HSE predicts that MgSn2HgSe4 in P2/m has a N(E) within ~0.2 eV of E_F of 0.142 states/eV per atom.

LDA gives AuSnBi in #107 (in the unit cell of AgSnBi) (remark: doubtful) a N(E) within ~0.2 eV of E_F of 0.494 states/eV per atom and a ⟨v_F⟩ of 7.548 10⁵ m/s.

r²SCAN gives UV2 in #227 (+4.5% [001] uniaxial strain) a N(E) within ~0.2 eV of E_F of 1.871 states/eV per atom, a ΔE vs. the undeformed cell of 15.84 meV per atom and a uniaxial stress σ (positive in tension) of 6.855 GPa.

v2-sregTM gives Si7C in #6 (external pressure of 5 GPa) a N(E) within ~0.2 eV of E_F of 0.074 states/eV per atom.

GGA-PBEsol predicts that MoRhNiAg in P4mm has a N(E) within ~0.2 eV of E_F of 1.284 states/eV per atom and a ⟨v_F⟩ of 2.576 10⁵ m/s.

HISS gives Nb4Au3 in #191 a N(E) within ~0.2 eV of E_F of 0.800 states/eV per atom, a polycrystalline shear modulus in the Voigt-Reuss-Hill approximation of 65.56 GPa, a polycrystalline Young's modulus (Hill) of 177.0 GPa, an elastic stiffness constant C11 of 280.1 GPa, an elastic stiffness constant C12 of 197.3 GPa and an elastic stiffness constant C13 of 118.1 GPa.

vdW-DF-C09 predicts that MgCuSSe in #160 has a N(E) within ~0.2 eV of E_F of 0.619 states/eV per atom.

r²SCAN predicts that ScAuPb5 in #123 has a N(E) within ~0.2 eV of E_F of 0.628 states/eV per atom.

GGA-PBEsol gives Ni2AuAl in #216 a N(E) within ~0.2 eV of E_F of 0.600 states/eV per atom and a ⟨v_F⟩ of 5.374 10⁵ m/s.

r²SCAN gives WMoPt2 in Cmmm a N(E) within ~0.2 eV of E_F of 0.751 states/eV per atom, a ⟨v_F⟩ of 4.083 10⁵ m/s, a polycrystalline shear modulus in the Voigt-Reuss-Hill approximation of 153.8 GPa, a polycrystalline Young's modulus (Hill) of 395.5 GPa, a Poisson's ratio from the Hill-averaged bulk and shear moduli of 0.286 and an aggregate compressional wave velocity V_P of 5.304 km s⁻¹.

GGA-PBEsol gives Y4FeRuCo2 in #6 (+1.5% biaxial strain in (010), no Poisson relaxation) a N(E) within ~0.2 eV of E_F of 0.980 states/eV per atom, a spin polarisation in the vicinity of the Fermi level of -30.74 %, a highest spin magnetic moment among all atomic sites of 1.312 μ_B, a ΔE vs. the undeformed cell of 4.896 meV per atom and a mean in-plane stress (negative in compression) of 2.526 GPa.

HSE predicts that ZrCoNi in #63 (in the unit cell of TaCoNi) has a N(E) within ~0.2 eV of E_F of 0.495 states/eV per atom, a polycrystalline shear modulus in the Voigt-Reuss-Hill approximation of 71.08 GPa, a polycrystalline Young's modulus (Hill) of 195.4 GPa, a Poisson's ratio from the Hill-averaged bulk and shear moduli of 0.375, an aggregate compressional wave velocity V_P of 6.232 km s⁻¹ and a polycrystalline transverse sound velocity of 2.789 km s⁻¹.

PBEsol+D3(BJ) predicts that Mg3Cu4Sn in #139 (in the unit cell of Mg3Cu4Al) has a N(E) within ~0.2 eV of E_F of 0.257 states/eV per atom.

Measurements on unstrained MnAl (τ, P4/mmm) find an ordered moment of 1.94 μB (for Mn). LDA (VWN) predicts that MnAl in Pm-3m (+1.6% biaxial strain in the (001) plane) has a N(E) within ~0.2 eV of E_F of 1.010 states/eV per atom, a ⟨v_F⟩ of 2.772 10⁵ m/s, a spin polarisation in the vicinity of the Fermi level of -80.71 % and a highest spin magnetic moment among all atomic sites of 1.781 μ_B.

GGA-PBEsol gives Ir7Al in #139 a N(E) within ~0.2 eV of E_F of 0.771 states/eV per atom.

GGA-PBEsol predicts that Ag7Cu2 in I4/mmm has a N(E) within ~0.2 eV of E_F of 0.265 states/eV per atom.

r²SCAN predicts that vanadium aluminum carbide MAX phase (-2.4% biaxial strain in (11-20), no Poisson relaxation) has a N(E) within ~0.2 eV of E_F of 0.497 states/eV per atom, a ΔE vs. the undeformed cell of 20.65 meV per atom and a mean in-plane stress (negative in compression) of -12.23 GPa.

HSE gives Co4In3Ni3 in #156 (in the unit cell of Co4Pd3Ni3) a N(E) within ~0.2 eV of E_F of 0.304 states/eV per atom, a spin polarisation in the vicinity of the Fermi level of -25.58 % and a highest spin magnetic moment among all atomic sites of 2.197 μ_B.

HSE predicts that HfNbS3Te in #156 (remark: doubtful) has a N(E) within ~0.2 eV of E_F of 0.321 states/eV per atom.

LDA predicts that niccolite (nickel arsenide) (+3% biaxial strain in (10-10), no Poisson relaxation) has a N(E) within ~0.2 eV of E_F of 0.617 states/eV per atom, a ⟨v_F⟩ of 5.175 10⁵ m/s, a ΔE vs. the undeformed cell of 25.85 meV per atom and a mean in-plane stress (negative in compression) of 9.446 GPa.

r2SCAN+rVV10 gives MnFeCoNi5 in #38 a N(E) within ~0.2 eV of E_F of 0.522 states/eV per atom, a spin polarisation in the vicinity of the Fermi level of -46.67 % and a highest spin magnetic moment among all atomic sites of 3.545 μ_B.

r2SCAN+rVV10 predicts that B27-titanium monoboride (+3% [100] uniaxial strain) has a N(E) within ~0.2 eV of E_F of 0.456 states/eV per atom, a ΔE vs. the undeformed cell of 11.53 meV per atom and a uniaxial stress σ (positive in tension) of 11.60 GPa.

vdW-DF-C09 gives Ti2Cu3 in #139 a N(E) within ~0.2 eV of E_F of 1.007 states/eV per atom, a spin polarisation in the vicinity of the Fermi level of -0.22 % and a highest spin magnetic moment among all atomic sites of 0.185 μ_B.

LDA gives Co5Al in #189 (+2% biaxial strain in (0001), no Poisson relaxation) a N(E) within ~0.2 eV of E_F of 1.282 states/eV per atom, a spin polarisation in the vicinity of the Fermi level of -60.28 %, a highest spin magnetic moment among all atomic sites of 1.370 μ_B, a ΔE vs. the undeformed cell of 13.30 meV per atom and a mean in-plane stress (negative in compression) of 10.24 GPa.